## NH2/NH-terminated β-Si3N4(10-10) (4.5 NH2/nm², 4.5 NH/nm²), etch step (*N)3Si(NH2) + HCl(g) → (*N)2SiCl(NH2) + *NH (HCl breaking the Si-N back bond), in-plane cell area of 1.32 nm²
HSE06-D3(BJ)//r2SCAN+rVV10 with a CCSD(T) cluster correction results
remark: not checked against measurements
reaction energy (from the separated reactants to the product): 0.59 eV

## dissociation of adsorbed HI into adsorbed H and I on Ir(111) with 2.9 preadsorbed CH2CHCH2 per nm², A = 1.03 nm²
RPBE//rev-vdW-DF2 results
remark: not checked against measurements; an adsorbed state may be short-lived
reaction energy (each species adsorbed separately): -1.02 eV

## the reaction AlH(CH3)2* → AlH(CH3)* + CH3* on Al-terminated RuAl(100) precovered with 2.5 (EtCp) per nm², 1.61 nm² cell
rev-vdW-DF2 results
remark: this method puts whole depositions too far uphill; the layer rearranges into a higher form than its reference, and a lower one may exist; the search may have missed a lower arrangement of the layer
reaction energy (each species adsorbed separately): 0.23 eV

## elementary step AlH(CH3)2* → Al(CH3)2* + H* on IrAl(110) (Al/Ir termination, CH3 precoverage 7.8 nm⁻²), A = 1.02 nm²
r2SCAN+rVV10//rev-vdW-DF2 results
remark: this method puts whole depositions too far uphill; an adsorbed state may be short-lived
reaction energy (each species adsorbed separately): -0.96 eV

## the reaction NiCp2* → Ni(cyclo[CCHCHCHCH])(Cp)* + H* on Al-terminated Ni2Al3(10-11)
RPBE//rev-vdW-DF2 results
remark: this method puts whole depositions too far uphill
reaction energy (each species adsorbed separately): -1.80 eV

## HCOOH* → COOH* + H* step on an Rh(111) slab with 2.5 Me-amd per nm² already adsorbed, 1.57 nm² cell, Me-amd: N,N'-dimethylacetamidinate
rev-vdW-DF2 results
remark: not checked against measurements
reaction energy (each species adsorbed separately): -0.71 eV

## Al3O3N in the amorphous state, reaction Al-O + HCl → Al-Cl + H-O of one molecule with one Al-O bond, single site selected for low E_TS, d(Al–O) = 1.95 Å, attacked Al bonded to 4 O + 1 N, leaving O to 3 Al, ∠Al–O–Al = 109° and 138° from this bond
rev-vdW-DF2 on r2SCAN+rVV10 geometries results
remark: the same calculation in r2SCAN+rVV10 missed its lab check on reaction energies; a learned potential made the glass; other bonds change too; the search is unsure in glasses with a metal; the molecule falls apart with no barrier
reaction energy (from the free gas and the empty glass, negative if favourable): 0.96 eV

## the reaction SiCl4* → SiCl3* + Cl* on Si-terminated IrSi(011) (axes b < a < c) precovered with 10.2 P per nm², 1.57 nm² cell
optB88-vdW//rev-vdW-DF2 results
remark: not checked against measurements; the surface itself rearranges; the layer rearranges into a higher form than its reference, and a lower one may exist; an adsorbed state may be short-lived
reaction energy (each species adsorbed separately): 0.15 eV

## amorphous SiO2 with a free OH density of 1.4 nm⁻², etch step (*O)2SiF2 + HF(g) + H2O(g) → (*O)SiF3 + *OH + H2O(g) (HF breaking the Si-O back bond, with H2O as the proton's relay; once the site has reacted with 1 HF), fourfold-coordinated Si, initially 1.58/1.58 Å from its F neighbors and 1.59/1.61 Å from its O neighbors, 1.61 Å bond dissociates, 1.45 nm² simulation cell
HSE06-D3(BJ)//r2SCAN+rVV10 with a ωB97M-V cluster correction results
remark: not checked against measurements; one patch of a glass that a learned potential made; one site of one small amorphous model; other bonds change too; the surface is metastable, as it has a lower form
reaction energy (from the separated reactants to the separated products): -0.87 eV
desorption energy of the gaseous product: 0.55 eV

## elementary step SiHI* → SiH* + I* at the Co/Si-terminated (110) surface of CoSi2
RPBE//rev-vdW-DF2 results
remark: not checked against measurements
reaction energy (each species adsorbed separately): -0.73 eV

## Si3H8* → SiH3SiHSiH3* + H* over Si-terminated NbSi2(10-12) in the presence of 7.8 CH3 per nm², A = 1.53 nm²
r2SCAN+rVV10//rev-vdW-DF2 results
remark: not checked against measurements; the surface itself rearranges; it may split as it lands; the layer rearranges into a higher form than its reference, and a lower one may exist; an adsorbed state may be short-lived; may include a further rebuilding of the surface
reaction energy (each species adsorbed separately): 0.44 eV

## 5-fold site on the ScF3(100) surface, ligand transfer F* + HCOOH → HCOO* + HF, which hands HCOO to a top Sc atom (originally bonded to 5 F), cell area 1.62 nm²
r2SCAN+rVV10 results
remark: not checked against measurements; the product has a lower form
reaction energy (from the separated reactants to the separated products): -0.09 eV
desorption energy of the gaseous product: 1.42 eV

## unpassivated β-Ga2O3 (010) surface, etch step *OH + *OH → *O + H2O(g) (H2O forming from OH and a neighbouring OH; once the site has reacted with 2 HF), in-plane cell area of 1.37 nm²
r2SCAN+rVV10 results
remark: not checked against measurements; the initial surface may have a lower form; the product is barely a minimum; the surface is metastable, as it has a lower form
reaction energy (to the adsorbed products, before desorption): 1.74 eV

## surface reaction HCOOH* → HCOO* + H* over Ru(0001) at a chd coverage of 1.3 per nm², 1.59 nm² cell, chd: 1,3-cyclohexadiene
optB88-vdW//rev-vdW-DF2 results
remark: not checked against measurements; the search may have missed a lower arrangement of the layer
reaction energy (each species adsorbed separately): -1.14 eV

## Ta(110) with a terrace F density of 3.3 per nm², etch step *TaF + *F → TaF2(g) (the Ta is an adatom, and takes F from the terrace), cell area 1.23 nm²
rev-vdW-DF2//r2SCAN+rVV10 results
remark: not checked against measurements; its electronic state is in doubt
reaction energy (to the adsorbed products, before desorption): 0.06 eV
reaction energy (to the adsorbed product in its lowest form found): -0.57 eV

## bare (0001) surface of hexagonal La2O3, ligand transfer O* + Hhfac → O-H* + hfac*, which hands hfac to a top La atom (originally bonded to 6 O), cell area 1.20 nm²
HSE06-D3(BJ)//r2SCAN+rVV10 results
remark: not checked against measurements
reaction energy (from the separated reactants to the product): -2.42 eV

## (110)-oriented Mo surface carrying 50% of a monolayer of O in threefold hollows with 2×1 ordering, reaction MoO2Cl2 → MoO2Cl* + Cl* (dissociative adsorption), surface supercell of 1.12 nm²
rev-vdW-DF2//r2SCAN+rVV10 results
remark: not checked against measurements
reaction energy (from the separated reactants to the product, at the best site found): -2.41 eV

## bare rutile GeO2(110), etch step *OH + *OH → *O + H2O(g) (H2O forming from OH and a neighbouring OH; once the site has reacted with 2 HCl), 1.07 nm² cell
RPBE//r2SCAN+rVV10 results
remark: not checked against measurements; sensitive to the slab's thickness; the initial surface may have a lower form
reaction energy (to the separated products): 1.96 eV
reaction energy (to the adsorbed products, before desorption): 1.14 eV

## bond scission of adsorbed SiHC(CH3)(NCH3)2 that gives SiC(CH3)(NCH3)2* and H* on cobalt (0001)
optB88-vdW//rev-vdW-DF2 results
remark: not checked against measurements
reaction energy (each species adsorbed separately): -0.81 eV

## CH3NH2* → CH3* + NH2* on the Al/Cu-terminated θ-CuAl2(101) surface
RPBE//rev-vdW-DF2 results
remark: not checked against measurements
reaction energy (each species adsorbed separately): -0.59 eV

## reaction of adsorbed H2 with adsorbed F to form adsorbed HF and adsorbed H on platinum (111)
RPBE//rev-vdW-DF2 results
remark: not checked against measurements
reaction energy (each species adsorbed separately): -1.39 eV

## OSG network (SiCOH) of composition Si32C16O48H32 whose bridging units are 25% CH2, reaction Si-O + H2S → Si-SH + H-O of one molecule with one Si-O bond, for one 1.63 Å Si–O bond selected for low transition-state energy, attacked Si coordinated by 3 O and 1 C, leaving O by 2 Si, Si–O–Si angle 138°
r2SCAN+rVV10 results
remark: this method missed its lab check on reaction energies; the glass is a bond-switching model
reaction energy (from the free gas and the empty glass, negative if favourable): 0.98 eV

## Si(111), with one Cl on each top Si atom, etch step H(g) → H (on the site's own Si), with the surface's Si-Si (the named bond) parted (the first reaction of H• near the Si-Si back bond of (*Si)2SiCl2; once the site has reacted with 1 Cl2), 1.15 nm² cell
rev-vdW-DF2//r2SCAN+rVV10 results
remark: not checked against measurements; an adsorbed atom starts beneath the surface; includes the strain of a crowded layer
reaction energy (from the separated reactants to the product): -2.34 eV

## reaction Hf(CH3O)(MeCp)2* → Hf(CH3O)(MeCp)* + (MeCp)* on Hf/N-terminated HfN(100)
r2SCAN+rVV10//rev-vdW-DF2 results
remark: this method puts whole depositions too far uphill
reaction energy (each species adsorbed separately): -0.55 eV

## the reaction CH2OH* → CHOH* + H* on Si-terminated ZrSi2(021) (axes c < a < b)
optB88-vdW//rev-vdW-DF2 results
remark: not checked against measurements
reaction energy (each species adsorbed separately): 0.46 eV

## amorphous GeSe2, reaction Se-Se + H2S → Se-SH + H-Se of one molecule with one Se-Se bond, at one 2.34 Å bond picked for a low transition state, with the attacked Se bonded to 1 Se and 1 Ge, and the leaving Se to 1 Se and 1 Ge at an angle of 102° to the bond
PBE0-D3(BJ) on r2SCAN+rVV10 geometries results
remark: the same calculation in r2SCAN+rVV10 missed its lab check on reaction energies; a learned potential made the glass
reaction energy (from the free gas and the empty glass, negative if favourable): 0.53 eV

## the reaction Zr(N(CH3)2)* → Zr* + N(CH3)2* on Al-terminated D023-ZrAl3(110)
rev-vdW-DF2 results
remark: this method puts whole depositions too far uphill
reaction energy (each species adsorbed separately): -0.05 eV

## amorphous hydrogenated silicon-rich nitride (SiN:H) with 13 atomic percent hydrogen (simulation cell Si52N56H16), reaction Si-Si + H2 → Si-H + H-Si of one molecule with one Si-Si bond, local environment of one typical 2.43 Å bond: 1 H, 2 N and 1 Si around the attacked Si, 3 N and 1 Si around the departing Si, with angles of 91°, 98° and 145° to the bond at the latter
rev-vdW-DF2 on r2SCAN+rVV10 geometries results
remark: the same calculation in r2SCAN+rVV10 missed its lab check on reaction energies; the glass is a bond-switching model
reaction energy (from the free gas and the empty glass, negative if favourable): 0.27 eV

## the reaction AlI3* → AlI2* + I* on Al-terminated NiAl(100)
r2SCAN+rVV10//rev-vdW-DF2 results
remark: this method puts whole depositions too far uphill; an adsorbate has partly split
reaction energy (each species adsorbed separately): -0.33 eV

## splitting of CHCHC(C)CHCH* into CHCHCCHCH* + C* on Si-terminated HfSi(210) (b < c < a axis setting)
optB88-vdW//rev-vdW-DF2 results
remark: not checked against measurements; the surface itself rearranges
reaction energy (each species adsorbed separately): 0.07 eV

## Si36O75H6 model of amorphous SiO2 with a 1:6 OH-to-Si ratio, reaction Si-OH + CH3OH → Si-OCH3 + H2O of one molecule with one Si-OH bond, lowest value found among bonds of this type
PBE0-D3(BJ) on r2SCAN+rVV10 geometries results
remark: the same calculation in r2SCAN+rVV10 missed its lab check on reaction energies; the glass is a bond-switching model
reaction energy (from the free gas and the empty glass, with the by-product removed to the gas, negative if favourable): -0.17 eV

## clean CaO(100), ligand transfer O* + CCl4 → O-CCl3* + Cl*, which hands Cl to a top Ca atom (originally bonded to 5 O), cell area 1.37 nm²
r2SCAN+rVV10 results
remark: not checked against measurements
reaction energy (from the separated reactants to the product): -2.93 eV